Simulation summary

## HfZrO4 (space group Pc), W on Hf's site next to a vacancy of O, polar orthorhombic phase, Hf and Zr in alternate (001) planes, charge 0, spin 1, on the O site with 2 Hf and 2 Zr at a mean 2.19 Å, about C1 symmetry, nucleus: W with 6 O at 2.07 to 2.17 Å, part of the defect and with the most spin
HSE06 results
remark: transition-metal guests' couplings missed their lab check; much of the isotropic part may be the PAW potential's error; the PAW potential made test molecules' isotropic parts too large; the orbital term is left out, and may be large; the isotropic part lacks core polarization; in a test radical the isotropic part was over 25% off the all-electron value
tungsten-183 isotropic HFCC: -154 MHz